Computed values

* (010)-oriented β-Ga₂O₃ with a hydroxylated surface (terminal OH: 5.8 × 10¹⁴ cm⁻², bridging OH: 5.8 × 10¹⁴ cm⁻²), surface Ga atom (bonded to 5 O; 1.6 Å below the adsorbate-free surface's top heavy atom) beside the adsorbed product of the step O-H* + Si2Cl6 → O-Si(SiCl3)Cl2* + HCl (SiCl3 = trichlorosilyl), coverage 0.73 per nm²: r2SCAN ΔSCF on r2SCAN+rVV10 geometries (remark: its lab check passed, but had no case like this; the product may have lower forms) core-level Ga 2p3/2 binding-energy shift (relative to the substrate's own line) 0.33 eV, initial-state part of the Ga 2p3/2 shift (relative to the substrate's own line) 0.24 eV, final-state (screening) part of the Ga 2p3/2 shift (relative to the substrate's own line) 0.09 eV